Simulation summary

According to r2SCAN, C_O-H complex near the a-Al₂O₃/a-In₃GaZn₂O₈ interface (2.3 Å into the amorphous In3GaZn2O8 from interface 1) (remark: one site in one model; the passivant doesn't stay bonded at the defect; its depth differs with its charge; this method missed its lab check) has an O-H bond length, charge state +7 of 0.971 Å, a harmonic O–H stretching wavenumber in charge state +7 of 3668 cm-1, an anharmonic ν̃(O–H) stretch, charge state +7 of 3491 cm-1, a harmonic O-D stretch wavenumber at charge state +7 of 2670 cm-1 and an anharmonic stretch wavenumber of the O-D bond, charge +7 of 2576 cm-1.